Simulation summary

[PET-MAD-S 1.6+D3(BJ) (machine-learned potential)] rhombohedral tin(IV) sulfide in R-3m, -0.8% (0001) biaxial strain: strain-induced change in total energy = 1.543 meV atom⁻¹, mean biaxial stress (tension positive) = -1.365 GPa
[r²SCAN] tetragonal lead metatantalate in P4/mmm, +2.25% [001] uniaxial strain, lateral dimensions fixed: strain-induced change in total energy = 7.816 meV atom⁻¹, uniaxial stress (tension positive) = 7.628 GPa
[PET-OMat-S (machine-learned potential)] W2Co3Al in Cmmm, -1.2% biaxial strain in the (001) plane: strain-induced change in total energy = 4.186 meV atom⁻¹, mean biaxial stress (tension positive) = -4.364 GPa
[PET-OMat-S (machine-learned potential)] trigonal CNNb₂Ta₂ in P3m1, +1% (11-20) biaxial strain: strain-induced change in total energy = 3.768 meV atom⁻¹, mean biaxial stress (tension positive) = 4.275 GPa
[r2SCAN+SOC] monoclinic Ga₂S₂Te in Cc, -3% uniaxial strain parallel to [100]: strain-induced change in total energy = 4.159 meV atom⁻¹, uniaxial stress (tension positive) = -1.760 GPa
[optB88-vdW] tetragonal CuGaTe₄Zn₂ in I-42m, +0.8% (100) biaxial strain: strain-induced change in total energy = 0.726 meV atom⁻¹, mean biaxial stress (tension positive) = 0.499 GPa
[r²SCAN] antiperovskite Ca₃OSn, ε_biax = +2.25% in the (110) plane, all other strains zero: strain-induced change in total energy = 10.48 meV atom⁻¹, mean biaxial stress (tension positive) = 3.167 GPa
[r²SCAN] hexagonal ordered In₁.₅Al₀.₅O₃ in P-6m2, +1.6% uniaxial strain parallel to [11-20]: strain-induced change in total energy = 1.387 meV atom⁻¹, uniaxial stress (tension positive) = 2.386 GPa
[GAM] 3C-silicon carbide, +1.5% (111) biaxial strain: strain-induced change in total energy = 7.894 meV atom⁻¹, mean biaxial stress (tension positive) = 8.344 GPa
[r²SCAN] orthorhombic CN₄Si₂ in Aea2, +1.2% uniaxial strain parallel to [100]: strain-induced change in total energy = 0.852 meV atom⁻¹, uniaxial stress (tension positive) = 1.732 GPa
[LDA] tetragonal ordered Mg₀.₅Hg₀.₅Se in I-42d, +2% [001] uniaxial strain, lateral dimensions fixed: strain-induced change in total energy = 2.264 meV atom⁻¹, uniaxial stress (tension positive) = 1.338 GPa
[PET-OMAD-S+D3(BJ) (machine-learned potential)] cubic aluminum nitride in Fm-3m, -0.5% (111) biaxial strain: strain-induced change in total energy = 0.971 meV atom⁻¹, mean biaxial stress (tension positive) = -3.806 GPa
[r2SCAN+D3(BJ)-ATM+SOC] tetragonal CaCl₂Cs₂I₂ in I4/mmm, +1.5% uniaxial strain parallel to [100]: strain-induced change in total energy = 0.966 meV atom⁻¹, uniaxial stress (tension positive) = 0.498 GPa
[non-SCC DFTB (tight binding)] α-cristobalite silicon dioxide in P4₁2₁2, +3% uniaxial strain parallel to [001]: strain-induced change in total energy = 1.449 meV atom⁻¹, uniaxial stress (tension positive) = 1.161 GPa
[r2SCAN+D3(BJ)] trigonal Br₆K₂Th in P-31m, -2% uniaxial strain parallel to [11-20]: strain-induced change in total energy = 0.631 meV atom⁻¹, uniaxial stress (tension positive) = -0.250 GPa
[r2SCAN+D4] tetragonal ordered AgBr₀.₂I₀.₈ in I4/mmm, -2% (110) biaxial strain: strain-induced change in total energy = 5.171 meV atom⁻¹, mean biaxial stress (tension positive) = -1.614 GPa